Simulation summary

formula & symmetry & case & method & remark & result \\
\hline
Sr$_2$NbN$_3$ & C2/c & Sr$_{\mathrm{i}}$ center & r2SCAN with HSE06 band edges & further charges may be stable & transition level below conduction band (+1/0) 0.68 eV \\
LaNb$_7$O$_{19}$ & P321 & free carriers (electrons) & r2SCAN+SOC & - & Seebeck coefficient at 300 K (doping 1e+18 per cm³) -648 μV/K; Seebeck coefficient at 300 K (doping 1e+19 per cm³) -450 μV/K; Seebeck coefficient at 300 K (doping 1e+20 per cm³) -251 μV/K; Seebeck coefficient at 300 K (doping 1e+21 per cm³) -47 μV/K \\